Calculated properties

Compound; Space group; Case; Theory; Separation of the silicon–beryllium neighbours most extended by the load when sheared to 38.5% strain [Å]; Separation of the silicon–beryllium neighbours most extended by the load when sheared to 42% strain [Å]
Si (elemental silicon); Fd-3m; ordered alloy formed by replacing 1 out of every 16 Si atoms with Be, F-43m Si15Be cell, zero net charge, (111)[11-2] shear deformation with all other strains free to relax; r2SCAN meta-GGA; 2.402; 2.436